Task: estimate the HSE06 at r2SCAN's lattice result for the complex formed by titanium substituting for magnesium and boron substituting for magnesium in MgO (charge +2, C1 but nearly Cs symmetry).
Answer: mean separation of the defect's boron atom from 3 neighbouring oxygen atoms 1.400 Å

Q: What does PBEsol at r2SCAN's lattice give for the complex formed by sulfur substituting for oxygen and boron substituting for silicon in alpha-quartz SiO₂ (P3₂21) (charge -1, C1 symmetry)?
A: The mean separation of the defect's boron atom from 3 neighbouring oxygen atoms is 1.445 Å.